## the second transition state in the aqueous cleavage of the Ga-O bond of Ga(OH)2(H2O)-OIn(OH)2(H2O) (a cluster model of an oxide of In, Ga, Zn or Sn, such as IGZO or ITO) by oxalic acid, 3 further explicit waters, etchant at 1 mol/L, a path on which the metal first binds the new group; at this point: Ga-O breaks
ωB97M-V/SMD//B3LYP-D4 results
Ga-O Wiberg bond order (bond to the leaving group): 0.10
intrinsic atomic orbital charge on the central Ga: 1.34 e
intrinsic atomic orbital charge on the leaving O: -0.93 e